Computed values

With HSE06-D3(BJ)//r2SCAN+rVV10, we obtain for the etch step (*Ge)SiCl3 → *GeCl + SiCl2(g) (SiCl2 leaving; once the site has reacted with 2 Cl2) on (2×1)-reconstructed Si0.5Ge0.5(100) surface with each dimer atom terminated by one chlorine atom (at the Si that starts bonded to Cl at 2.07, Cl at 2.07, Cl at 2.08, Cl at 2.69 and Ge at 2.55 Å, whose 2.07 Å bond breaks, whose 2.55 Å bond breaks, 1.22 nm² cell) (remark: r2SCAN+rVV10 missed its lab check on barriers; includes the strain of a crowded layer; one random arrangement of the alloy) an activation barrier of 1.17 eV.
Calculations on the gas-phase dissociative electron attachment e⁻ + MoCpBr → MoCp + Br⁻ with CCSD(T)//ωB97X-D3(BJ) (remark: not checked against measurements) yield a thermochemical threshold energy at 0 K of 1.53 eV.
Calculations on the gas-phase dissociation BMe(NEtMe) → BMe + NEtMe with PBE0-D3(BJ)//ωB97X-D3(BJ) (remark: not checked against measurements) yield a bond dissociation energy at 0 K of 4.30 eV.
Calculations on perovskite-type BaTiO3 ((001) film at 0% biaxial strain, space group R3m, pseudocubic axes a ≤ b, single domain at 0 K and fixed strain) with r2SCAN+rVV10 with PBEsol's Born charges and ε∞ (remark: this method missed its lab check; the cell is polar, so this may be a frozen ferroelectric's response) yield a lowest principal static permittivity of 29.2, a middle principal static permittivity of 58.3 and a highest principal static permittivity of 60.4.
With r2SCAN+rVV10, we obtain for the reaction OH* + CF3COOH → O2CCF3* + H2O (surface group's replacement) on OH-terminated anatase TiO2(001) with 4.7 terminal OH groups per nm² (1.28 nm² cell) (remark: not checked against measurements) an adsorption energy before reaction (negative if bound) of -0.97 eV, a reaction energy (from the separated reactants to the separated products) of -0.08 eV, a reaction energy (from the separated reactants to the separated products, at the best site found) of -0.13 eV, a reaction energy (from the separated reactants to the adsorbed products, before desorption) of -0.89 eV and a desorption energy of the gaseous product of 0.81 eV.
Calculations on the ligand-exchange equilibrium [Cu(H2O)6]²⁺ + C2H7NO ⇌ [Cu(C2H7NO)(H2O)4]²⁺ + 2 H2O in water (ligand, in any protonation state: ethanolamine) with LC-ωPBE-D3(BJ)/SMD//B3LYP-D4 with no outer waters (remark: the same calculation in ωB97M-V/SMD missed its lab check; the method's mean absolute error on like measurements is 8.8 log units) yield a log10 of the binding constant at 25 °C of 12.5.
Calculations on the Te_Si-V_Si complex in 4H-SiC (in the lowest form on its migration path) with DD-r2SCAN (remark: a rival form or path lies close; the supercell may bias an open shell's anisotropy; not checked against measurements) yield a lowest principal value of the elastic dipole (positive if it expands the crystal) (charge +1, Fermi level at the valence band top) of -17.9 eV, a middle principal value of the elastic dipole (positive if it expands the crystal) (charge +1, Fermi level at the valence band top) of 2.3 eV and a highest principal value of the elastic dipole (positive if it expands the crystal) (charge +1, Fermi level at the valence band top) of 12.7 eV.
With RPBE//rev-vdW-DF2, we obtain for CHCHC(ads) → C2H2(ads) + C(ads) on mixed-terminated (Ni/Si) NiSi(111) (remark: not checked against measurements; the surface itself rearranges) a reaction energy (each species adsorbed separately) of 0.24 eV.